Simulation summary

(11$\bar{2}$0) ZnBeTe$_2$ surface (R3m, No. 160) by r2SCAN -> surface energy 0.32 J/m²
Mg$_2$SnTe$_4$ (I$\bar{4}$, No. 82) by HSE06 -> theoretical band gap 1.57 eV
NaCaGd3Bi2Te2O13 (C2/m) by r2SCAN -> volume 17.9 Å³ per atom
Cd5Al6O14 (Cmc21) by r2SCAN -> volume 12.4 Å³ per atom
Ba$_3$Ta$_6$Si$_4$O$_{26}$ (P$\bar{6}$2m, No. 189) by r2SCAN -> bulk modulus 111 GPa
Na2C2O4 (P21/c), (001) surface by r2SCAN+rVV10 -> surface energy 0.41 J/m²
alacranite (As$_8$S$_9$) by HSE06 -> theoretical least direct gap 2.40 eV
K2CeHgF8 (P4/n) by r2SCAN -> energy of formation -3.12 eV per atom